Simulation summary

Formula  Space group  Functional  Tuned short-range Fock exchange fraction α [%]  Wannier spread Ω of the orbital used for tuning [Å²]
cubic barium stannate  Pm$\bar{3}$m, No. 221  an optimally tuned hybrid (PBE-based)  24.9  1.00
Ga$_3$CuP$_2$Se$_2$  P$\bar{4}$m2, No. 115  an optimally tuned hybrid (PBE-based)  26.9  0.67
CdCuAgSiTe$_4$  I$\bar{4}$, No. 82  an optimally tuned hybrid (PBE-based)  31.3  3.26
InAgTeS  I2$_1$2$_1$2$_1$, No. 24  an optimally tuned hybrid (PBE-based)  30.9  3.23
zirconium nitride fluoride (ZrNF)  P2$_1$/c, No. 14  an optimally tuned hybrid (PBE-based)  17.0  1.91
lithium thioantimonate (Li$_3$SbS$_4$)  Pmn2$_1$, No. 31  an optimally tuned hybrid (PBE-based)  34.7  3.51
Hg$_2$AgBS$_4$  Pmn2$_1$, No. 31  an optimally tuned hybrid (PBE-based)  23.9  2.21
ZnCdSi$_2$P$_4$  I$\bar{4}$, No. 82  an optimally tuned hybrid (PBE-based)  23.0  3.07
Zn$_3$TeSe$_2$  Cc, No. 9  an optimally tuned hybrid (PBE-based)  35.9  3.43
pyrochlore cadmium pyroantimonate  -  an optimally tuned hybrid (PBE-based)  23.3  1.13
scheelite hafnium germanate  -  an optimally tuned hybrid (PBE-based)  27.3  1.02
spinel Sc$_2$MgTe$_4$  -  an optimally tuned hybrid (PBE-based)  36.6  3.17
Mg$_2$BaF$_6$  Pnma, No. 62  an optimally tuned hybrid (PBE-based)  46.7  0.59
Mg2Al2Se5  P-3m1  an optimally tuned hybrid (PBE-based)  40.5  2.20
Cu3PSe3S  Cm  an optimally tuned hybrid (PBE-based)  25.2  3.14
TaCu$_3$Te$_2$S$_2$  Cmm2, No. 35  an optimally tuned hybrid (PBE-based)  26.2  3.32